{"formula": "non-crystalline In–Ga–Zn oxide with [In]:[Ga]:[Zn] = 5:1:3", "case": "O atom (neighbours In at 2.07 Å (which has 6 O), Zn at 2.15 Å (5 O), In at 2.23 Å (6 O), In at 2.34 Å (6 O)), quenched, defect-free, sample ID 2, 1 eV broadening applied, energy calibrant: measured ZnO peak", "xc": "r2SCAN with half a core hole", "remark": "not checked against measurements; a learned potential made the glass", "X-ray absorption cross-section σ at O K-edge peak 1 of 3 [Mb]": 0.95, "maximum cross-section σ_max of O K-edge absorption peak 2 of 3 [Mb]": 0.82, "σ_peak (O K-edge XAS, peak 3 of 3) [Mb]": 0.86}
{"formula": "3C-SiC", "sg": "F-43m", "case": "Si on C's site, in its lowest form at each charge", "xc": "DD-r2SCAN", "remark": "not checked against measurements", "(0/1+) thermodynamic transition level above the valence band edge [eV]": 0.49, "pressure coefficient of the energy separation from the VBM up to the (+1/0) level [meV/GPa]": 6, "linear pressure coefficient of E_CBM − ε(+1/0) [meV/GPa]": -8}